Calculated properties

Compound, Symmetry, Theory, Calculated density [g/cm3], ΔE vs. competing phases [meV per atom], Cohesive energy (E_coh) [eV per atom], Density of states at the Fermi level [per eV per atom], observed
cobalt pentlandite (Co₉S₈), -, r²SCAN, 5.69, 50, 4.32, 0.30, "density = 5.34 g/cm³ (pentlandite, X-ray cell), cohesive energy = 4.23 eV per atom"
Y5Al3, P63/mcm, r²SCAN, 3.94, 44, 4.25, 1.20, -